Relaxed structures from a DFT study of atomic H adsorbed on Rh(100)

They can include metastable forms and reference structures, such as a clean host or a free molecule. Learned potentials proposed many of the starting structures, and made any amorphous part.

A slab (HRh80), relaxed in rev-vdW-DF2 with the first 48 atoms held:
81
Lattice="10.7803 0 0 0 10.7803 0 0 0 22.5" pbc="T T F"
Rh 0 0 6
Rh 2.695 0 6
Rh 5.39 0 6
Rh 8.085 0 6
Rh 0 2.695 6
Rh 2.695 2.695 6
Rh 5.39 2.695 6
Rh 8.085 2.695 6
Rh 0 5.39 6
Rh 2.695 5.39 6
Rh 5.39 5.39 6
Rh 8.085 5.39 6
Rh 0 8.085 6
Rh 2.695 8.085 6
Rh 5.39 8.085 6
Rh 8.085 8.085 6
Rh 1.347 1.347 7.906
Rh 4.043 1.347 7.906
Rh 6.738 1.347 7.906
Rh 9.433 1.347 7.906
Rh 1.347 4.043 7.906
Rh 4.043 4.043 7.906
Rh 6.738 4.043 7.906
Rh 9.433 4.043 7.906
Rh 1.347 6.738 7.906
Rh 4.043 6.738 7.906
Rh 6.738 6.738 7.906
Rh 9.433 6.738 7.906
Rh 1.347 9.433 7.906
Rh 4.043 9.433 7.906
Rh 6.738 9.433 7.906
Rh 9.433 9.433 7.906
Rh 0 0 9.811
Rh 2.695 0 9.811
Rh 5.39 0 9.811
Rh 8.085 0 9.811
Rh 0 2.695 9.811
Rh 2.695 2.695 9.811
Rh 5.39 2.695 9.811
Rh 8.085 2.695 9.811
Rh 0 5.39 9.811
Rh 2.695 5.39 9.811
Rh 5.39 5.39 9.811
Rh 8.085 5.39 9.811
Rh 0 8.085 9.811
Rh 2.695 8.085 9.811
Rh 5.39 8.085 9.811
Rh 8.085 8.085 9.811
Rh 1.347 1.342 11.733
Rh 6.738 1.348 11.735
Rh 4.039 1.351 11.738
Rh 9.436 1.351 11.739
Rh 1.347 4.043 11.71
Rh 4.048 4.043 11.733
Rh 6.737 4.043 11.736
Rh 9.427 4.043 11.733
Rh 1.347 6.743 11.733
Rh 4.039 6.735 11.738
Rh 6.737 6.737 11.735
Rh 9.436 6.734 11.739
Rh 1.347 9.433 11.736
Rh 4.042 9.433 11.735
Rh 6.737 9.433 11.732
Rh 9.433 9.433 11.735
Rh 5.391 0 13.557
Rh 8.086 0 13.557
Rh 0.003 2.697 13.57
Rh 2.696 2.696 13.57
Rh 5.392 2.694 13.557
Rh 8.084 2.694 13.557
Rh 0.002 5.389 13.571
Rh 2.695 5.389 13.571
Rh 5.392 5.391 13.557
Rh 8.084 5.391 13.557
Rh 0 8.087 13.557
Rh 2.698 8.087 13.557
Rh 5.391 8.085 13.557
Rh 8.086 8.085 13.557
Rh 0 10.779 13.557
Rh 2.697 10.779 13.557
H 1.346 4.045 14.213

A slab (HRh80), relaxed in rev-vdW-DF2 with the first 48 atoms held:
81
Lattice="10.7803 0 0 0 10.7803 0 0 0 22.5" pbc="T T F"
Rh 0 0 6
Rh 2.695 0 6
Rh 5.39 0 6
Rh 8.085 0 6
Rh 0 2.695 6
Rh 2.695 2.695 6
Rh 5.39 2.695 6
Rh 8.085 2.695 6
Rh 0 5.39 6
Rh 2.695 5.39 6
Rh 5.39 5.39 6
Rh 8.085 5.39 6
Rh 0 8.085 6
Rh 2.695 8.085 6
Rh 5.39 8.085 6
Rh 8.085 8.085 6
Rh 1.347 1.347 7.906
Rh 4.043 1.347 7.906
Rh 6.738 1.347 7.906
Rh 9.433 1.347 7.906
Rh 1.347 4.043 7.906
Rh 4.043 4.043 7.906
Rh 6.738 4.043 7.906
Rh 9.433 4.043 7.906
Rh 1.347 6.738 7.906
Rh 4.043 6.738 7.906
Rh 6.738 6.738 7.906
Rh 9.433 6.738 7.906
Rh 1.347 9.433 7.906
Rh 4.043 9.433 7.906
Rh 6.738 9.433 7.906
Rh 9.433 9.433 7.906
Rh 0 0 9.811
Rh 2.695 0 9.811
Rh 5.39 0 9.811
Rh 8.085 0 9.811
Rh 0 2.695 9.811
Rh 2.695 2.695 9.811
Rh 5.39 2.695 9.811
Rh 8.085 2.695 9.811
Rh 0 5.39 9.811
Rh 2.695 5.39 9.811
Rh 5.39 5.39 9.811
Rh 8.085 5.39 9.811
Rh 0 8.085 9.811
Rh 2.695 8.085 9.811
Rh 5.39 8.085 9.811
Rh 8.085 8.085 9.811
Rh 1.348 1.349 11.731
Rh 4.042 1.346 11.734
Rh 6.738 1.347 11.733
Rh 9.434 1.346 11.734
Rh 1.347 4.042 11.731
Rh 4.042 4.044 11.733
Rh 6.738 4.043 11.733
Rh 9.434 4.044 11.734
Rh 1.348 6.737 11.737
Rh 4.043 6.737 11.736
Rh 6.738 6.739 11.736
Rh 9.432 6.736 11.735
Rh 1.347 9.434 11.737
Rh 4.043 9.434 11.735
Rh 6.738 9.432 11.736
Rh 9.432 9.434 11.736
Rh 2.699 0.012 13.557
Rh 5.392 0 13.558
Rh 8.084 0 13.558
Rh 10.776 0.011 13.557
Rh 0 2.695 13.556
Rh 2.695 2.695 13.556
Rh 5.389 2.695 13.557
Rh 8.086 2.695 13.557
Rh 2.7 5.378 13.557
Rh 5.392 5.39 13.558
Rh 8.084 5.39 13.558
Rh 10.776 5.379 13.557
Rh 2.699 8.086 13.582
Rh 5.392 8.085 13.557
Rh 8.084 8.085 13.557
Rh 10.777 8.085 13.582
H 1.346 8.085 14.715
